compound & space group & system & method & remark & substitutional energy [eV] \\
\hline
Pd5In2Ge & No. 55 & silicon on the indium site, 1 in 8 & N12 & doubtful: it includes the strain energy of another functional's geometry & -0.14 \\
Ba2BiTaO6 & No. 148 & rubidium on the barium site, 1 in 6 & r²SCAN & doubtful & 3.66 \\
wurtzite MgTe & - & rhodium on the magnesium site, 1 in 18 & PBEsol & - & 3.45 \\
NiAs-type SnCu & - & nickel on the copper site, 1 in 16 & r²SCAN+rVV10 & - & -0.55 \\
BiSbSe2Te & P-1 & I substituting for Se (next to 2 Bi and 1 Sb), 1 in 12 & LDA & doubtful: it includes the strain energy of another functional's geometry & -0.01 \\
La2Au4GaGe3 & No. 115 & copper on the gallium site, 1 in 4 & MACE-MPA-0 (machine-learned potential) & - & 0.64 \\
La3Zn8In3 & No. 12 & magnesium on the indium site (8-fold site), 1 in 6 & HSE06 & doubtful: it includes the strain energy of another functional's geometry & 0.30 \\
Y4Rh3Au & P4/mmm & La substituting for Y (13-fold site), 1 in 16 & HSE06 & doubtful: it includes the strain energy of another functional's geometry & 0.58 \\